DFT results

Compound; Space group; System; Method; Result; lab value
trigonal ordered Ba0.5Sr0.5PtO3; P3m1, No. 156; -; DFT (LDA); harmonic mean of the directional hole effective masses 2.269 m0; -
rhombohedral Be2Zn3Se3Te2; R3m, No. 160; at 1 gigapascals; evGW0@PBEsol; calculated E_gap 2.11 eV; -
rhombohedral CsICl6; R-3, No. 148; -; DFT-HSE06; "a-axis length 10.16 angstrom; lattice parameter c 9.134 angstrom; calculated density 2.885 g/cm³; average nearest-neighbor distance 2.624 angstrom; shortest Cl–X distance (X in the first shell) 2.470 angstrom; longest center-to-vertex distance in the Cl coordination polyhedron 2.470 angstrom"; -
trigonal Cr4ZrSe8 (chromium zirconium selenide); P-3m1, No. 164; (0001) biaxial strain, ε = +0.75%; DFT-r2SCAN; net magnetic moment μ 0.89 Bohr magnetons per atom; -
orthorhombic Ir-Cu-Pd compound Ir4CuPd3; Fmm2, No. 42; -; DFT-r2SCAN; average DOS within approximately ±0.2 eV of the Fermi level 1.167 states/eV per atom; -
monoclinic Sc-Mg compound ScMg5; Cm, No. 8; at 1 gigapascals; DFT (LDA); average DOS within approximately ±0.2 eV of the Fermi level 0.698 states/eV per atom; -
Ba2CuO2ClBr; I4mm; -; DFT-r2SCAN; V/N 21.1 Å³/atom; -
rhombohedral Ga7As5Sb2; R3m, No. 160; -; DFT-PBEsol; V/N 24.3 Å³/atom; -
rhombohedral ordered Mg0.5Zn0.5S0.75Se0.25; R-3m, No. 166; -; GW (G₀W₀@HSE06); calculated minimum direct band gap 2.121 eV; -
orthorhombic Li2S (lithium sulfide); Pnma, No. 62; -; PBEsol+D3(BJ); compression modulus 50 GPa; bulk modulus = 137 GPa (anti-PbCl2 type)
FeAl; Pm-3m; +4.5% shear strain between [001] and [110]; DFT-r2SCAN; net magnetic moment μ 0.42 Bohr magnetons per atom; -
orthorhombic MgIrRuNiC; Pmmm, No. 47; -; DFT-r2SCAN; Debye characteristic temperature from elastic data 456.5 K; -